r²SCAN predicts that Ca3S2Se (space group #164) (-3.6% biaxial strain in the (10-10) plane) has a strain energy per atom of 25.73 meV/atom and a mean in-plane stress σ∥ (positive = tensile) of -4.877 GPa.